MACE-MPA-0 (machine-learned potential) run on TiSiC2 (space group P3m1) finished: bulk elastic modulus = 180 GPa
DFT-PBEsol run on Ti2CoCu (space group P4/mmm), -1% uniaxial strain along [100] finished: lattice constant c = 2.966 angstrom, density ρ = 6.841 g cm⁻³, ⟨dNN⟩ = 2.574 angstrom, minimum first-shell distance around Ti = 2.574 angstrom, distance from titanium to the furthest atom in its first coordination sphere = 2.589 angstrom, average transverse strain = 0.387 %
GLLB-SC run on magnesium zinc oxide (Mg2ZnO3) (space group Immm), +4.5% (001) biaxial strain finished: calculated energy band gap = 4.85 eV
MACE-MPA-0 (machine-learned potential) run on yttrium scandium gallium oxide (YScGa2O6) (space group P21/c) finished: ΔEf = -2.71 eV atom⁻¹